Within r2SCAN+rVV10, the reaction TiCl4 → TiCl3* + Cl* (dissociative adsorption) on clean a-InGaZnO4 slab (1.16 nm² cell) (remark: one patch of a glass that a learned potential made) is found to have a Ti-O distance at the transition state (a bond that the reaction forms) of 1.85 Å, a Cl-Ga distance at the transition state (a bond that the reaction forms) of 3.06 Å and a Ti-Cl distance at the transition state (a bond that the reaction breaks) of 3.00 Å.